optB88-vdW//rev-vdW-DF2 predicts that the bond scission of adsorbed CCCHCHO that gives CCCHCO* and H* on copper (111) (remark: the same calculation in rev-vdW-DF2 missed its lab check) has a reaction barrier measured from the adsorbed reactant of 1.17 eV.

DD-PBE0 on HSE06 geometries gives tungsten at a substitutional site in c-silicon (charge 0, spin 1, about Td symmetry, nucleus: Si with 3 Si at 2.36 Å and 1 W at 2.45 Å, 2.45 Å from the atom with the most spin, mean of 4 alike) a local spin population from Voronoi analysis of 0.034 electrons.

PBEsol + defect scattering theory gives substitutional palladium on the silicon site in titanium disilicide (TiSi₂) [No. 70] (a shortest, b intermediate, c longest) (remark: not checked against measurements) an isotropic average of the dilute-limit defect resistivity per at.% of 31.5 μΩ cm per at.%.

ωB97M-V//r²SCAN+rVV10 gives AlMe2Cl adsorbed on bare rutile GeO2(110) (coverage 0.93 per nm², intact) (remark: not checked against measurements; depends on the slab's thickness; at best metastable, as a reacted form is lower in r2SCAN+rVV10) an adsorption energy with respect to 1/2 (AlMe2Cl)2(g) of -1.74 eV.

r²SCAN+rVV10 predicts that substitutional tin on the molybdenum site in 2H-molybdenum diselenide has a Bader charge on Sn for defect charge state q = +1 of 1.29 e, a Bader charge on Sn for defect charge state q = 0 of 1.31 e, a Bader charge on Sn for defect charge state q = -1 of 1.32 e and a Bader charge on Sn for defect charge state q = -2 of 1.34 e.

optB88-vdW//rev-vdW-DF2 gives the reaction cyclo[CH2CH2CH2CH2CH]* → cyclo[CH2CH2CH2CHCH]* + H* on Si-terminated hexagonal MoSi2(10-11) (remark: not checked against measurements) a reaction energy for separately adsorbed reactants and products of -0.19 eV.

HSE06-D3(BJ)//r²SCAN+rVV10 gives the reaction Al* + 3 HCl(g) + CO(g) → Al vacancy holding 3 H + AlCl3(CO)(g) at a top Al atom (originally bonded to 3 O) on pristine α-Al₂O₃(0001) (in-plane supercell area: 1.37 nm2) (remark: not checked against measurements) an overall energy of reaction per atom etched of -1.79 eV.

RPBE predicts that the impurity-diffusion jump of one tungsten atom into a neighboring niobium vacancy in niobium (Nb) [No. 229] (jump distance 2.86 Å, fractional displacement (0.5, 0.5, 0.5)) (remark: not checked against measurements) has a saddle-point energy relative to the initial state of 1.06 eV.

rev-vdW-DF2 predicts that a single Fe atom adsorbed on a suspended 2H-WS₂ monolayer (remark: not checked against measurements) has a binding energy of the free neutral atom to the sheet (positive if bound) of 1.96 eV.

r²SCAN+rVV10 predicts that a vacuum-separated HfO₂ (110) slab containing 8 cation layers and constructed from the monoclinic structure (space group P21/c) (adsorbate density 5 H₂O/38 Å² on each face) (remark: not checked against measurements) has an effective coordination number in cation layer 1 from the surface, averaged over both faces of 6.7, an effective coordination number in cation layer 2 from the surface, averaged over both faces of 6.8, an effective coordination number in cation layer 3 from the surface, averaged over both faces of 6.8 and an effective coordination number in cation layer 4 from the surface, averaged over both faces of 6.8.

optB88-vdW//r²SCAN+rVV10 gives butanal adsorbed on bare Ru(0001) (1.01 nm² cell) (remark: not checked against measurements) a molecular adsorption energy, E(surface + molecule) − E(surface) − E(molecule) of -1.28 eV.

DFT-PBEsol predicts that Ca₆Cu₂Sn₇ [No. 12] (structure optimized with r2SCAN, axes chosen so that a > c > b) has an average carrier speed at the Fermi level of 6.88 ×10⁵ m/s.

DFT (LDA) predicts that monoclinic (P21/c) Hf0.5Zr0.5O2 with Y on 3.12% of the cation sites and H on 1.56% of the anion sites (stress-free, one quasi-random Zr16Hf15YO63H cell) has an average low-frequency dielectric constant at constant strain of 18.2, a smallest principal component of the clamped static dielectric tensor of 15.0, an intermediate principal clamped static permittivity ε^S of 19.0 and a highest principal static relative permittivity at constant strain of 20.7.

transition-state theory on RPBE//r²SCAN+rVV10 gives the reaction O-H* + O-GaMe2* → (O)2GaMe* + CH4 (later ligand exchange; following O-H* + GaMe3 → O-GaMe2* + CH4; the grafted Ga is bonded to two O of the surface) on a-InGaZnO₄ with 6.9 OH/nm² (1.16 nm² simulation cell) (remark: r2SCAN+rVV10 missed its lab check on barriers; one patch of a glass that a learned potential made; other bonds change too) a log10 of k in 1/s for the activated step at a temperature of 100 °C of -4.9, a log10 of k in 1/s for the activated step at a temperature of 200 °C of -1.2, a log10 of k in 1/s for the activated step at a temperature of 300 °C of 1.3 and a log10 of k in 1/s for the activated step at a temperature of 400 °C of 3.0.

r²SCAN+rVV10 predicts that an isolated Ti atom on suspended defect-free graphene, strained 2% biaxially in tension (adsorption minimum, periodically repeated 72-atom sheet) has a vacuum level on the atom's side minus Fermi level of 3.61 eV.

r²SCAN+rVV10 predicts that ZrO₂ with the monoclinic P21/c structure and 12.5% cationic substitution by Ti (epitaxially strained to the (001) plane of the polar phase at -2% biaxial strain, in its own lowest-energy orientation, single Zr₂₈Ti₄O₆₄ SQS) has an effective coordination number of titanium of 6.0, an average first-shell bond length of Ti of 2.005 Å, an effective coordination number of zirconium of 6.7, an average first-shell bond length of Zr of 2.121 Å, an effective coordination number of oxygen of 3.3 and an average first-shell bond length of O of 2.104 Å.